Relaxed structures from a DFT study of the aqueous cleavage of the Ti-O bond of TiF3-OTi(OH)3 (a cluster model of TiO2) by H3PO4; 3 further explicit waters

They can include metastable forms and fragments. Learned potentials proposed many of the starting structures.

An intermediate (3 F, 12 H, 11 O, 1 P and 2 Ti atoms, singlet), relaxed in B3LYP-D4 in a continuum of water:
29
pbc="F F F"
O 1.306 0.643 -0.755
Ti -0.28 -0.244 -1.363
O -1.542 1.347 -0.751
O -2.159 -0.699 -2.329
O -0.532 -1.102 0.141
Ti 0.127 -1.932 1.728
F -1.484 -2.413 2.414
F 0.384 -3.509 0.817
F 1.156 -2.54 3.14
O 1.113 1.86 1.55
P -0.106 1.327 2.401
O 0.078 -0.17 2.652
O 0.054 2.085 3.789
O -1.427 1.723 1.821
O 0.436 -1.544 -2.437
O 2.074 -1.303 0.969
O -0.174 1.179 -3.114
H 1.927 1.032 -1.391
H -1.537 1.54 0.24
H -2.967 -0.386 -1.89
H 1.205 1.44 0.633
H -1.436 2.19 -1.218
H 0.834 1.831 4.311
H -2.315 -1.622 -2.588
H 0.522 -1.446 -3.398
H 2.705 -1.019 1.648
H 2.004 -0.559 0.317
H 0.716 1.387 -3.44
H -0.683 0.908 -3.896

An intermediate (3 F, 12 H, 11 O, 1 P and 2 Ti atoms, singlet), relaxed in B3LYP-D4 in a continuum of water:
29
pbc="F F F"
O 2.9 0.142 -0.491
Ti 1.115 0.053 -0.897
O 0.443 1.604 0.004
O -0.656 -0.189 -2.046
O 0.526 -1.061 0.317
Ti 0.101 -1.487 2.128
F -0.265 -1.456 3.942
F -0.433 -3.198 1.836
F 1.856 -1.925 2.453
O -2.062 1.477 0.748
P -2.585 -0.011 0.827
O -1.741 -0.783 1.841
O -4.052 0.146 1.419
O -2.711 -0.646 -0.521
O 1.698 -1.385 -2.406
O 0.664 0.587 2.504
O 1.557 1.477 -2.58
H 3.551 0.56 -1.076
H 0.782 2.484 -0.226
H -0.883 0.481 -2.709
H -1.106 1.576 0.43
H 2.442 -1.971 -2.192
H -4.099 0.461 2.338
H -1.487 -0.372 -1.502
H 0.991 -1.945 -2.768
H 0.63 1.143 1.684
H 0.127 1.043 3.171
H 1.83 1.074 -3.42
H 0.87 2.124 -2.809

An intermediate (3 F, 12 H, 11 O, 1 P and 2 Ti atoms, singlet), relaxed in B3LYP-D4 in a continuum of water:
29
pbc="F F F"
O -2.126 -1.169 -2.928
Ti -1.367 -0.762 -1.539
O -1.464 1.133 -1.407
O 0.749 3.026 1.6
O 0.597 -0.746 -1.946
Ti 1.928 -0.041 -0.595
F 2.888 0.823 0.682
F 2.648 -1.661 -0.259
F 3.013 0.416 -1.98
O 0.509 -1.687 2.686
P -0.11 -0.377 2.034
O -1.594 -0.476 2.157
O 0.526 0.799 2.846
O 0.36 -0.281 0.567
O -2.841 -0.952 -0.065
O -0.873 -2.754 -0.742
O 0.958 1.888 -0.928
H 1.346 2.437 -1.629
H -2.002 1.63 -2.043
H 0.829 2.734 0.662
H 0.87 -0.756 -2.877
H 1.481 -1.736 2.679
H 0.584 1.707 2.368
H -2.45 -0.79 0.856
H -3.34 -1.784 -0.024
H -1.112 -2.939 0.182
H 0.067 -2.983 -0.823
H -0.055 3.567 1.635
H -0.018 1.735 -1.17

The products' complex (3 F, 12 H, 11 O, 1 P and 2 Ti atoms, singlet), relaxed in B3LYP-D4 in a continuum of water:
29
pbc="F F F"
O 0.333 -4.78 0.726
Ti -0.161 -3.092 0.386
O -1.263 -2.466 1.642
O -0.992 -2.956 -1.259
O 1.327 -1.958 0.31
Ti -0.767 1.532 1.304
F -2.204 2.589 1.019
F -1.806 0.149 1.948
F -0.361 2.195 2.957
O -0.038 1.608 -2.809
P -0.12 0.469 -1.859
O 1.297 -0.197 -1.676
O -0.634 0.847 -0.444
O -1.107 -0.619 -2.421
O 0.956 0.343 1.69
O 0.523 3.04 0.663
O 0.252 4.027 -1.711
H 0.081 -5.328 1.489
H -1.503 -1.52 1.782
H -0.982 -3.679 -1.907
H 2.22 -2.303 0.483
H 1.067 4.437 -2.039
H -1.088 -1.523 -1.97
H 1.097 -0.52 1.219
H 1.207 0.211 2.617
H 1.354 -0.893 -0.957
H 0.439 3.457 -0.263
H 0.162 3.174 -2.213
H 0.711 3.754 1.293

The reactants' complex (3 F, 12 H, 11 O, 1 P and 2 Ti atoms, singlet), relaxed in B3LYP-D4 in a continuum of water:
29
pbc="F F F"
O 1.239 1.661 0.029
Ti -0.39 1.754 -0.783
O -0.472 0.445 -2.058
O -0.592 3.376 -1.542
O -1.662 1.415 0.472
Ti -2.435 0.724 1.919
F -4.196 1.039 2.183
F -1.539 -0.586 2.775
F -1.934 1.994 3.123
O 2.914 -2.546 1.712
P 1.911 -1.777 0.943
O 2.27 -1.475 -0.563
O 0.57 -2.588 0.846
O 1.633 -0.389 1.636
O -3.178 -0.824 0.64
O -1.257 -1.855 -0.877
O 3.531 0.786 -1.151
H 2.078 1.513 -0.477
H -0.591 0.585 -3.011
H -1.429 3.852 -1.671
H -0.959 -1.084 -1.426
H 2.824 -0.663 -0.757
H -0.117 -2.275 0.174
H -3.713 -1.523 1.048
H -2.498 -1.277 0.061
H -1.486 -2.565 -1.497
H 1.398 0.388 1.042
H 4.364 0.985 -0.693
H 3.715 0.91 -2.096

The reactants' complex (3 F, 12 H, 11 O, 1 P and 2 Ti atoms, singlet), relaxed in B3LYP-D4 in a continuum of water:
29
pbc="F F F"
O -1.041 -2.081 2.654
Ti -1.033 -0.154 1.631
O -0.323 0.563 3.136
O -1.63 -1.465 0.045
O -0.685 1.215 0.387
Ti -0.029 2.687 -0.251
F -1.483 3.788 -0.358
F 0.052 2.57 -2.107
F 0.738 3.681 1.072
O -0.301 -1.614 -2.174
P 0.979 -0.902 -2.488
O 0.747 0.364 -3.429
O 1.803 -1.874 -3.452
O 1.822 -0.487 -1.298
O 1.959 1.974 -0.457
O 0.85 -0.958 1.073
O -2.78 0.128 1.969
H -1.592 -2.764 2.237
H 0.617 0.555 3.378
H -1.082 -1.511 -0.805
H 1.004 -1.889 1.296
H 0.481 1.187 -2.952
H 2.683 -1.543 -3.702
H 2.481 1.965 0.361
H 1.99 1.037 -0.83
H -1.298 -2.053 3.59
H 1.219 -0.807 0.148
H -2.559 -1.406 -0.226
H -3.589 -0.207 1.552
